{"compound": "wurtzite GaN with Ca on 8.33% of the cation sites and Hf on 8.33% of the cation sites", "system": "(0001) film at 0% biaxial strain, one quasi-random Ga40Ca4Hf4N48 cell, single domain", "method": "PBEsol", "remark": "not checked against measurements", "e33 piezoelectric coefficient [C m⁻²]": 1.10, "e31 piezoelectric coefficient [C m⁻²]": -0.46, "e15 piezoelectric coefficient [C m⁻²]": -0.31, "e31,f piezoelectric coefficient of a substrate-clamped film [C m⁻²]": -0.86}
{"compound": "polar orthorhombic (Pca21) ZrO₂ with Sc on 3.12% of the cation sites and Cl on 1.56% of the anion sites", "system": "stress-free, one Zr₃₁ScO₆₃Cl SQS, monodomain, 1 = long axis, 3 = polarization direction with fluorite as the nonpolar reference", "method": "r2SCAN", "remark": "not checked against measurements", "e33 piezoelectric coefficient [C m⁻²]": -1.60, "e31 piezoelectric coefficient [C m⁻²]": -2.14, "e32 piezoelectric coefficient [C m⁻²]": -2.01, "e15 piezoelectric coefficient [C m⁻²]": -0.36, "e24 piezoelectric coefficient [C m⁻²]": 0.70}
{"compound": "ZrO₂ (polar orthorhombic, No. 29) doped with Gd and Ta on 6.25% and 6.25% of the cation sites respectively", "system": "stress-free, one Zr₂₈Gd₂Ta₂O₆₄ SQS, monodomain, 1 = long axis, 3 = polarization direction with fluorite as the nonpolar reference", "method": "r2SCAN+rVV10", "remark": "not checked against measurements", "e33 piezoelectric coefficient [C m⁻²]": -1.76, "e31 piezoelectric coefficient [C m⁻²]": -1.79, "e32 piezoelectric coefficient [C m⁻²]": -1.91, "e15 piezoelectric coefficient [C m⁻²]": -0.25, "e24 piezoelectric coefficient [C m⁻²]": 0.77}
{"compound": "Zn/Ti co-substituted wurtzite AlN with cation-site fractions of 4.17% Zn and 4.17% Ti", "system": "σ = 0, monodomain, single SQS configuration, Al₄₄Zn₂Ti₂N₄₈", "method": "LDA", "remark": "not checked against measurements", "e33 piezoelectric coefficient [C m⁻²]": 1.69, "e31 piezoelectric coefficient [C m⁻²]": -0.64, "e15 piezoelectric coefficient [C m⁻²]": -0.33, "e31,f piezoelectric coefficient of a substrate-clamped film [C m⁻²]": -1.22}